Simulation summary

Cs2Na2CeSe4 [C2/m] was studied in r²SCAN+rVV10, where its enthalpy of formation equals -1.55 eV/atom.